When CsCl-type SrO is calculated with PET-OMat-S (machine-learned potential), the ΔE relative to the B1 phase is 425.4 meV per atom.